First-principles data

amorphous ZrO2, reaction Zr-O + H2S → Zr-SH + H-O of one molecule with one Zr-O bond, at one 2.18 Å bond picked as typical, with the attacked Zr bonded to 7 O, and the leaving O to 3 Zr at angles of 102° and 103° to the bond by r2SCAN on r2SCAN+rVV10 geometries (remark: barely checked against measurements; a learned potential made the glass; other bonds change too; probably about 0.2 eV too low, to judge by coupled cluster on molecules; the search is unsure in glasses with a metal; the attacked bond doesn't fully break; a higher saddle may lie on the way) => relative TS energy ΔE_TS (w.r.t. the gas-phase reactant and guest-free glass) 4.48 eV, reaction barrier measured from the molecule's most stable state beside the bond 0.51 eV
reaction HfCp2(NH)Cl2* → Hf(HCl)Cp2NCl* on Hf/N-terminated HfN(100) by r2SCAN+rVV10//rev-vdW-DF2 (remark: the same calculation in rev-vdW-DF2 missed its lab check; the path's real top is probably higher; probably too high; only an estimate, as no saddle converged) => E_a from the adsorbed reactant 3.34 eV
cleavage of the Si–N bond of the silicon nitride cluster model Si(NH2)3-NH2 by H3PO4 in aqueous solution, etchant at 1 mol/L, no additional explicit waters, associative path by LC-ωPBE-D3(BJ)/SMD//B3LYP-D4 (remark: this method missed its lab check; the change with temperature is unreliable; ωB97M-V's Si-N barriers are far below those from measured etch rates) => log10 of the Eyring rate constant per bond (s⁻¹) at 80 °C and 1 M etchant 7.2, log10 of the Eyring rate constant per bond (s⁻¹) at 160 °C and 1 M etchant 8.7
the reaction Al(CH3)* → Al* + CH3* on Al/Ir-terminated IrAl(110) precovered with 9.8 Al per nm², 1.02 nm² cell by rev-vdW-DF2 (remark: this method missed its lab check on clean surfaces' barriers; an adsorbed state may be short-lived; the search may have missed a lower arrangement of the layer) => E_a from the adsorbed reactant 0.47 eV